HSE06//r2SCAN+rVV10 gives GaN(101̄0) terminated by one OH per top Ga and one H per top N, after OH→Br substitution of 6.1 per nm² (0.99 nm² cell) a highest occupied level of the slab's upper half (relative to vacuum) of -6.76 eV and a lowest unoccupied level of the slab's upper half (relative to vacuum) of -4.29 eV. HSE06//r2SCAN+rVV10 gives HF/β-Si₃N₄(0001) (reconstructed, initially bare, HF coverage 4.7 nm⁻²) (1.50 nm² cell) (remark: a rebuilt layer, which a real surface needn't reach) a highest occupied level of the slab's upper half (relative to vacuum) of -6.84 eV and a lowest unoccupied level of the slab's upper half (relative to vacuum) of -2.64 eV. r2SCAN+rVV10 gives hydroxylated m-ZrO₂(001) (7.5 bridging OH nm⁻²) (1.07 nm² cell) a highest occupied level of the slab's upper half (relative to vacuum) of -7.09 eV and a lowest unoccupied level of the slab's upper half (relative to vacuum) of -2.69 eV. r2SCAN+rVV10 predicts that AlN(0001), with OH on three in four of the top Al atoms and H2O on the rest, after adsorbing 4.0 HF per nm² (1.00 nm² cell) (remark: a rebuilt layer, which a real surface needn't reach; the polar slab has an unscreened field; the starting surface has a lower form) has a highest occupied level of the slab's upper half (relative to vacuum) of -6.76 eV and a lowest unoccupied level of the slab's upper half (relative to vacuum) of -2.28 eV. r2SCAN+rVV10 gives initially bare α-Al2O3(1-102), after adsorbing 1.6 HBr per nm² (1.22 nm² cell) a highest occupied level of the slab's upper half (relative to vacuum) of -7.32 eV and a lowest unoccupied level of the slab's upper half (relative to vacuum) of -2.42 eV. r2SCAN+rVV10 gives initially bare tetragonal SrTiO3(001), TiO2-ended, after replacing 14.9 O per nm² by S (1.21 nm² cell) (remark: a rebuilt layer, which a real surface needn't reach) a highest occupied level of the slab's upper half (relative to vacuum) of -6.82 eV and a lowest unoccupied level of the slab's upper half (relative to vacuum) of -5.04 eV. HSE06//r2SCAN+rVV10 predicts that HCl-adsorbed Si(100) (θ = 6.8 HCl/nm², clean starting surface: p(2×2), buckled dimers) (1.18 nm² cell) (remark: a rebuilt layer, which a real surface needn't reach; r2SCAN+rVV10 missed its lab check on level shifts) has a highest occupied level of the slab's upper half (relative to vacuum) of -6.33 eV and a lowest unoccupied level of the slab's upper half (relative to vacuum) of -4.26 eV. HSE06//r2SCAN+rVV10 predicts that anatase-phase TiO₂(001) slab, bare at the start, after O → 2 Cl replacement at 5.5 O sites per nm² (1.28 nm² cell) (remark: a rebuilt layer, which a real surface needn't reach; the starting surface has a lower form) has a highest occupied level of the slab's upper half (relative to vacuum) of -8.34 eV and a lowest unoccupied level of the slab's upper half (relative to vacuum) of -5.58 eV. HSE06//r2SCAN+rVV10 predicts that α-quartz SiO2(10-10) with 7.6 vicinal silanols per nm², after replacing 0.8 OH per nm² by F (1.31 nm² cell) has a highest occupied level of the slab's upper half (relative to vacuum) of -9.34 eV and a lowest unoccupied level of the slab's upper half (relative to vacuum) of -1.48 eV. HSE06//r2SCAN+rVV10 gives initially bare Cu₂O(111) after substitution of 7.3 O per nm², each by 2 Cl (1.24 nm² cell) (remark: a rebuilt layer, which a real surface needn't reach) a highest occupied level of the slab's upper half (relative to vacuum) of -6.79 eV and a lowest unoccupied level of the slab's upper half (relative to vacuum) of -5.46 eV. HSE06//r2SCAN+rVV10 predicts that the (0001̄) face of 4H-SiC with one H on each top C atom, after adsorbing 4.1 HCl units per nm² (0.98 nm² cell) (remark: a rebuilt layer, which a real surface needn't reach; on the hexagonally stacked one of this polytype's two terraces; r2SCAN+rVV10 missed its lab check on level shifts) has a highest occupied level of the slab's upper half (relative to vacuum) of -5.87 eV and a lowest unoccupied level of the slab's upper half (relative to vacuum) of -2.37 eV. r2SCAN+rVV10 gives hydroxylated bixbyite Y₂O₃(111) (3.1 bridging OH nm⁻²) after exchange of 3.1 OH nm⁻² for Br (1.94 nm² cell) a highest occupied level of the slab's upper half (relative to vacuum) of -7.00 eV and a lowest unoccupied level of the slab's upper half (relative to vacuum) of -2.42 eV. HSE06//r2SCAN+rVV10 predicts that Ge(111) with one Cl on each top Ge atom (1.25 nm² cell) has a highest occupied level of the slab's upper half (relative to vacuum) of -6.38 eV and a lowest unoccupied level of the slab's upper half (relative to vacuum) of -5.29 eV.